At the r2SCAN+rVV10 level, near-interface V_O for SiO₂ on the polar c-plane faces of 4H-SiC (3.1 Å into the amorphous SiO2 from interface 1, the Si face, (0001), of 4H-SiC against SiO2, total charge 0, reaction: Si-Si + a free H atom → Si• + H-Si, or a bridge of H) (remark: one path at one site in one model; the reactants have a lower arrangement; not checked against measurements) shows an energy of the initial state relative to the neutral site alone and a free H atom of 0.12 eV.